First-principles data

copper phosphide Cu₂P (Fm3̄m), (111) facet, film thickness 6.2 Å; r2SCAN; workfunction 5.1 eV
intermetallic TiNb₃Al₈ (Cm); PBEsol; ΔH_f -0.4 eV/atom
zirconium ruthenium phosphide ZrRu₆P₄ (P6̄m2), neutral phosphorus vacancy (V_P) (6-fold site), 33 atoms per supercell, pure elements as reference; N12 (remark: doubtful: it includes the strain energy of another functional's geometry); formation enthalpy 4.8 eV
CdF2 (P42/mnm), Zn substituting for Cd, 1 in 8; r2SCAN; ΔE_sub -0.3 eV
K₂MgC₂O₆ (R3̄m), gallium dopant on a magnesium site (Ga_Mg), 1 out of 4; HISS; theoretical width of the largest electronic gap close to E_F 3.145 eV; theoretical energy gap between occupied and unoccupied states 1.832 eV; total magnetic moment per cell 1 μ_B; max. atomic spin moment m_s 0.406 μ_B
Zr₃CP (Cmcm), (100) facet, film thickness 5.2 Å; r2SCAN; density of states within about 0.2 eV of the Fermi energy 0.728 states/eV per atom
Tl2TiCl2Br4 (C2/m), (110) surface, 11.5 Å film; vdW-DF2; EA 5.3 eV
intermetallic ScTi₃ (Cmcm), (001) facet, film thickness 7.0 Å; PBEsol; theoretical E_g 0.0 eV